DFT results

With r2SCAN, we obtain for BaCuBiS3 (space group P21/m) (-0.75% uniaxial strain along [010]) a longest S bond length in the first coordination shell of 3.200 Å and a mean transverse normal strain of 0.215 %.

Calculations on ordered FeSbSe₀.₇₅S₀.₂₅ (space group P1, #1) (at 5 GPa) with r2SCAN yield a longest S bond length in the first coordination shell of 2.271 Å and a dilatation ΔV/V of -3.712 %.